Relaxed structures from a DFT study of Ga at the coincidence interface of Cu(111) with Ti-terminated TiN(111)

They can include metastable forms and reference structures, such as a clean host or a free molecule. Learned potentials proposed many of the starting structures, and made any amorphous part.

A slab (Cu84GaN27Ti36, net moment 4.3 μB), relaxed in r2SCAN with the first 30 atoms held:
148
Lattice="7.5849 4.3791 0 -7.5849 4.3791 0 0 0 34.93" pbc="T T F"
N -1.696 2.94 12.618
N 3.361 2.94 12.618
N 0.833 7.319 12.618
N 0.833 1.48 12.66
N -4.224 4.399 12.66
N 0.833 4.399 12.66
N 5.889 4.399 12.66
N -1.696 5.859 12.66
N 3.361 5.859 12.66
Ti -2.523 1.507 13.802
Ti 2.534 1.507 13.802
Ti -0.041 2.94 13.802
Ti 5.015 2.94 13.802
Ti -2.523 4.372 13.802
Ti 2.534 4.372 13.802
Ti 0.006 5.886 13.802
Ti 2.487 7.319 13.802
Ti 0.006 8.751 13.802
Cu -1.696 2.94 16.009
Cu 3.361 2.94 16.009
Cu 0.833 7.319 16.009
Cu -0.502 0.866 16.082
Cu -4.089 2.943 16.082
Cu 0.968 2.943 16.082
Cu -5.553 5.011 16.082
Cu -0.496 5.011 16.082
Cu 4.561 5.011 16.082
Cu -3.03 5.244 16.082
Cu 2.026 5.245 16.082
Cu -1.56 7.322 16.082
Ga -1.695 2.94 4.488
Ti -0.017 0.033 6.485
Ti -2.536 1.484 6.506
Ti 2.519 1.482 6.499
Ti -5.052 2.939 6.485
Ti -0.015 2.939 6.506
Ti 5.044 2.939 6.499
Ti -2.536 4.395 6.507
Ti 2.519 4.397 6.499
Ti -0.017 5.846 6.485
N -5.911 4.395 7.643
N 1.673 5.863 7.643
N -0.848 7.318 7.643
N -0.85 1.475 7.664
N -3.386 2.939 7.665
N 1.682 2.939 7.658
N -0.85 4.404 7.665
N 4.201 4.393 7.658
N -3.384 5.865 7.659
Ti 0.836 1.479 8.879
Ti -1.695 2.939 8.888
Ti 3.361 2.939 8.88
Ti -4.226 4.401 8.879
Ti 0.836 4.4 8.879
Ti 5.889 4.396 8.879
Ti -1.696 5.862 8.879
Ti 3.359 5.856 8.879
Ti 0.833 7.318 8.867
N -0.01 0.02 10.145
N -5.067 2.94 10.145
N -0.01 5.859 10.145
N -2.539 1.478 10.151
N 2.518 1.479 10.151
N -0.008 2.94 10.151
N 5.047 2.94 10.151
N -2.539 4.401 10.151
N 2.518 4.399 10.151
Ti -0.851 1.476 11.424
Ti -3.386 2.94 11.423
Ti 1.67 2.94 11.424
Ti -5.908 4.402 11.422
Ti -0.851 4.403 11.423
Ti 4.206 4.404 11.424
Ti -3.379 5.855 11.425
Ti 1.677 5.856 11.422
Ti -0.856 7.319 11.422
Cu -2.936 2.189 18.154
Cu -0.421 2.24 18.154
Cu 2.12 2.189 18.154
Cu -6.779 4.392 18.155
Cu -4.222 4.401 18.158
Cu -1.722 4.392 18.155
Cu 0.835 4.401 18.158
Cu 3.334 4.392 18.154
Cu 5.892 4.401 18.158
Cu -2.949 6.619 18.154
Cu -0.408 6.569 18.154
Cu 2.108 6.619 18.154
Cu -1.688 1.482 20.222
Cu 0.836 1.48 20.215
Cu -5.488 3.675 20.222
Cu -2.961 3.666 20.223
Cu -0.431 3.675 20.222
Cu 2.095 3.666 20.223
Cu 4.625 3.675 20.222
Cu -4.216 5.861 20.222
Cu -1.692 5.859 20.215
Cu 0.841 5.861 20.222
Cu 3.364 5.859 20.215
Cu -0.433 8.045 20.223
Cu -0.429 0.751 22.286
Cu -4.223 2.94 22.286
Cu -1.694 2.941 22.286
Cu 0.834 2.94 22.286
Cu 3.363 2.941 22.286
Cu -5.486 5.131 22.285
Cu -2.957 5.13 22.286
Cu -0.43 5.131 22.285
Cu 2.1 5.13 22.286
Cu 4.627 5.131 22.285
Cu -1.694 7.319 22.286
Cu 0.834 7.32 22.286
Cu -2.955 2.212 24.351
Cu -0.427 2.212 24.352
Cu 2.101 2.212 24.351
Cu -6.748 4.401 24.351
Cu -4.22 4.402 24.351
Cu -1.691 4.402 24.351
Cu 0.837 4.402 24.351
Cu 3.365 4.402 24.351
Cu 5.893 4.402 24.351
Cu -2.955 6.591 24.352
Cu -0.427 6.591 24.351
Cu 2.101 6.591 24.352
Cu -1.688 1.485 26.411
Cu 0.84 1.484 26.41
Cu -5.481 3.673 26.411
Cu -2.953 3.674 26.411
Cu -0.424 3.673 26.411
Cu 2.104 3.674 26.411
Cu 4.633 3.673 26.411
Cu -4.217 5.864 26.411
Cu -1.688 5.863 26.41
Cu 0.84 5.864 26.411
Cu 3.369 5.863 26.41
Cu -0.424 8.053 26.411
Cu -0.424 0.754 28.452
Cu -4.217 2.943 28.452
Cu -1.689 2.944 28.453
Cu 0.839 2.943 28.452
Cu 3.368 2.944 28.453
Cu -5.481 5.133 28.452
Cu -2.953 5.133 28.452
Cu -0.424 5.133 28.452
Cu 2.104 5.133 28.452
Cu 4.632 5.133 28.452
Cu -1.689 7.323 28.452
Cu 0.84 7.323 28.453

A slab (Cu83GaN27Ti36, net moment 5.6 μB), relaxed in r2SCAN with the first 30 atoms held:
147
Lattice="7.5849 4.3791 0 -7.5849 4.3791 0 0 0 34.93" pbc="T T F"
N -1.696 2.94 12.618
N 3.361 2.94 12.618
N 0.833 7.319 12.618
N 0.833 1.48 12.66
N -4.224 4.399 12.66
N 0.833 4.399 12.66
N 5.889 4.399 12.66
N -1.696 5.859 12.66
N 3.361 5.859 12.66
Ti -2.523 1.507 13.802
Ti 2.534 1.507 13.802
Ti -0.041 2.94 13.802
Ti 5.015 2.94 13.802
Ti -2.523 4.372 13.802
Ti 2.534 4.372 13.802
Ti 0.006 5.886 13.802
Ti 2.487 7.319 13.802
Ti 0.006 8.751 13.802
Cu -1.696 2.94 16.009
Cu 3.361 2.94 16.009
Cu 0.833 7.319 16.009
Cu -0.502 0.866 16.082
Cu -4.089 2.943 16.082
Cu 0.968 2.943 16.082
Cu -5.553 5.011 16.082
Cu -0.496 5.011 16.082
Cu 4.561 5.011 16.082
Cu -3.03 5.244 16.082
Cu 2.026 5.245 16.082
Cu -1.56 7.322 16.082
Ti -0.01 0.019 6.502
Ti -2.538 1.48 6.502
Ti 2.519 1.48 6.502
Ti -5.067 2.939 6.502
Ti -0.01 2.939 6.502
Ti 5.047 2.939 6.502
Ti -2.538 4.399 6.502
Ti 2.519 4.398 6.502
Ti -0.01 5.859 6.502
N -0.853 1.479 7.655
N -3.381 2.939 7.655
N 1.676 2.939 7.655
N -5.909 4.399 7.655
N -0.853 4.399 7.655
N 4.204 4.399 7.655
N -3.381 5.859 7.655
N 1.676 5.859 7.655
N -0.853 7.318 7.655
Ti 0.833 1.479 8.877
Ti -1.695 2.939 8.881
Ti 3.361 2.939 8.88
Ti -4.224 4.399 8.877
Ti 0.833 4.399 8.877
Ti 5.89 4.399 8.877
Ti -1.695 5.858 8.877
Ti 3.361 5.858 8.877
Ti 0.833 7.318 8.881
N -0.01 0.019 10.15
N -2.538 1.48 10.149
N 2.519 1.48 10.149
N -5.067 2.939 10.149
N -0.011 2.939 10.149
N 5.046 2.939 10.149
N -2.538 4.399 10.15
N 2.519 4.398 10.149
N -0.01 5.859 10.149
Ti -0.851 1.476 11.425
Ti -3.386 2.939 11.424
Ti 1.671 2.939 11.424
Ti -5.907 4.403 11.424
Ti -0.851 4.403 11.424
Ti 4.206 4.404 11.424
Ti -3.379 5.855 11.424
Ti 1.678 5.855 11.424
Ti -0.857 7.319 11.424
Cu -2.933 2.192 18.155
Cu -0.418 2.242 18.155
Cu 2.123 2.192 18.153
Cu -6.777 4.394 18.154
Cu -4.22 4.403 18.159
Cu -1.72 4.394 18.155
Cu 0.838 4.403 18.159
Cu 3.336 4.395 18.154
Cu 5.894 4.402 18.159
Cu -2.946 6.621 18.153
Cu -0.405 6.57 18.153
Cu 2.111 6.622 18.154
Cu -1.683 1.485 20.221
Cu 0.84 1.484 20.213
Cu -5.485 3.679 20.222
Cu -2.958 3.671 20.222
Cu -0.426 3.68 20.221
Cu 2.101 3.67 20.222
Cu 4.629 3.678 20.222
Cu -4.213 5.866 20.221
Cu -1.689 5.863 20.213
Cu 0.846 5.866 20.221
Cu 3.369 5.863 20.213
Cu -0.428 8.048 20.222
Cu -0.421 0.755 22.285
Cu -4.217 2.946 22.285
Cu -1.686 2.947 22.281
Cu 0.843 2.946 22.284
Cu 3.37 2.948 22.288
Cu -5.481 5.138 22.284
Cu -2.951 5.138 22.285
Cu -0.421 5.139 22.283
Cu 2.109 5.137 22.285
Cu 4.634 5.136 22.284
Cu -1.687 7.323 22.285
Cu 0.842 7.326 22.288
Cu -2.952 2.217 24.343
Cu -0.421 2.216 24.343
Cu -4.219 4.409 24.348
Cu -1.687 4.409 24.343
Cu 0.845 4.409 24.348
Cu 5.898 4.403 24.348
Cu 2.106 2.218 24.354
Cu -6.744 4.406 24.354
Cu 3.37 4.406 24.355
Cu -2.951 6.596 24.355
Cu -0.422 6.597 24.354
Cu 2.105 6.597 24.356
Cu -1.681 1.496 26.4
Cu 0.846 1.491 26.408
Cu -5.47 3.68 26.417
Cu -2.942 3.679 26.4
Cu -0.421 3.678 26.399
Cu 2.107 3.68 26.416
Cu 4.641 3.685 26.417
Cu -4.207 5.869 26.417
Cu -1.681 5.869 26.408
Cu 0.844 5.868 26.417
Cu 3.377 5.871 26.409
Cu -0.418 8.064 26.416
Cu -0.413 0.762 28.464
Cu -4.209 2.953 28.466
Cu 0.852 2.953 28.465
Cu 3.378 2.953 28.455
Cu -5.472 5.143 28.452
Cu -2.944 5.145 28.465
Cu -0.414 5.145 28.465
Cu 2.115 5.144 28.452
Cu 4.641 5.141 28.466
Cu -1.679 7.331 28.451
Cu 0.849 7.333 28.455
Ga -1.678 2.954 28.665

A slab (Cu84GaN27Ti36, net moment 4.3 μB), relaxed in r2SCAN with the first 30 atoms held:
148
Lattice="7.5849 4.3791 0 -7.5849 4.3791 0 0 0 34.93" pbc="T T F"
N -1.696 2.94 12.618
N 3.361 2.94 12.618
N 0.833 7.319 12.618
N 0.833 1.48 12.66
N -4.224 4.399 12.66
N 0.833 4.399 12.66
N 5.889 4.399 12.66
N -1.696 5.859 12.66
N 3.361 5.859 12.66
Ti -2.523 1.507 13.802
Ti 2.534 1.507 13.802
Ti -0.041 2.94 13.802
Ti 5.015 2.94 13.802
Ti -2.523 4.372 13.802
Ti 2.534 4.372 13.802
Ti 0.006 5.886 13.802
Ti 2.487 7.319 13.802
Ti 0.006 8.751 13.802
Cu -1.696 2.94 16.009
Cu 3.361 2.94 16.009
Cu 0.833 7.319 16.009
Cu -0.502 0.866 16.082
Cu -4.089 2.943 16.082
Cu 0.968 2.943 16.082
Cu -5.553 5.011 16.082
Cu -0.496 5.011 16.082
Cu 4.561 5.011 16.082
Cu -3.03 5.244 16.082
Cu 2.026 5.245 16.082
Cu -1.56 7.322 16.082
Ga -0.853 1.48 4.45
Ti -0.021 0.039 6.521
Ti -2.514 1.48 6.522
Ti 2.5 1.48 6.483
Ti -5.07 2.934 6.494
Ti -0.022 2.919 6.521
Ti 5.055 2.955 6.484
Ti -2.529 4.382 6.484
Ti 2.516 4.403 6.493
Ti -0.004 5.859 6.494
N -3.381 5.859 7.627
N -0.852 1.479 7.71
N -3.388 2.944 7.653
N 1.683 2.943 7.652
N -5.902 4.395 7.653
N -0.853 4.408 7.653
N 4.197 4.394 7.653
N 1.676 5.858 7.653
N -0.853 7.31 7.653
Ti 0.839 1.479 8.886
Ti -1.698 2.944 8.89
Ti 3.364 2.935 8.872
Ti -4.221 4.404 8.867
Ti 0.834 4.4 8.873
Ti 5.887 4.394 8.886
Ti -1.701 5.859 8.867
Ti 3.36 5.859 8.873
Ti 0.834 7.317 8.878
N -5.066 2.941 10.146
N 2.52 4.397 10.146
N -0.011 5.859 10.146
N -0.009 0.018 10.153
N -2.539 1.48 10.153
N 2.522 1.48 10.151
N -0.01 2.941 10.153
N 5.044 2.936 10.151
N -2.54 4.401 10.151
Ti -0.851 1.476 11.426
Ti -3.387 2.94 11.424
Ti 1.672 2.94 11.423
Ti -5.906 4.403 11.424
Ti -0.85 4.405 11.424
Ti 4.205 4.403 11.423
Ti -3.379 5.855 11.423
Ti 1.678 5.855 11.421
Ti -0.858 7.318 11.424
Cu -2.936 2.19 18.154
Cu -0.421 2.24 18.154
Cu 2.12 2.19 18.154
Cu -6.779 4.393 18.155
Cu -4.222 4.401 18.158
Cu -1.722 4.393 18.155
Cu 0.835 4.401 18.158
Cu 3.334 4.393 18.154
Cu 5.892 4.401 18.158
Cu -2.949 6.62 18.154
Cu -0.408 6.569 18.154
Cu 2.108 6.62 18.154
Cu -1.688 1.482 20.222
Cu 0.836 1.48 20.215
Cu -5.488 3.675 20.222
Cu -2.961 3.666 20.223
Cu -0.431 3.675 20.222
Cu 2.095 3.667 20.223
Cu 4.625 3.675 20.222
Cu -4.216 5.861 20.222
Cu -1.693 5.859 20.215
Cu 0.841 5.861 20.222
Cu 3.364 5.859 20.215
Cu -0.433 8.046 20.223
Cu -0.428 0.751 22.286
Cu -4.223 2.94 22.286
Cu -1.694 2.941 22.285
Cu 0.834 2.94 22.286
Cu 3.363 2.941 22.285
Cu -5.486 5.131 22.285
Cu -2.957 5.13 22.286
Cu -0.43 5.131 22.285
Cu 2.1 5.13 22.286
Cu 4.627 5.131 22.285
Cu -1.694 7.319 22.286
Cu 0.835 7.32 22.286
Cu -2.955 2.213 24.351
Cu -0.427 2.212 24.352
Cu 2.101 2.213 24.351
Cu -6.748 4.402 24.352
Cu -4.22 4.402 24.351
Cu -1.691 4.402 24.352
Cu 0.837 4.402 24.351
Cu 3.365 4.402 24.352
Cu 5.893 4.402 24.351
Cu -2.955 6.591 24.352
Cu -0.427 6.592 24.351
Cu 2.101 6.591 24.352
Cu -1.688 1.485 26.411
Cu 0.841 1.484 26.41
Cu -5.481 3.674 26.411
Cu -2.953 3.674 26.411
Cu -0.424 3.674 26.411
Cu 2.104 3.674 26.411
Cu 4.633 3.674 26.411
Cu -4.217 5.864 26.411
Cu -1.688 5.863 26.41
Cu 0.84 5.864 26.411
Cu 3.369 5.863 26.41
Cu -0.424 8.054 26.411
Cu -0.424 0.755 28.452
Cu -4.217 2.944 28.452
Cu -1.689 2.944 28.453
Cu 0.839 2.944 28.452
Cu 3.368 2.944 28.453
Cu -5.481 5.133 28.452
Cu -2.953 5.134 28.452
Cu -0.424 5.134 28.452
Cu 2.104 5.134 28.452
Cu 4.632 5.133 28.452
Cu -1.689 7.323 28.452
Cu 0.84 7.323 28.453
